| Crystal | Space group | System | Theory | Strain energy [meV per atom] | Half-trace of the in-plane stress tensor (compression negative) [GPa] |
|---|---|---|---|---|---|
| ordered Mg0.5Hg0.5PbAs2 | I-4 | (001) biaxial strain, ε = +0.5% | TM | 0.210 | 0.231 |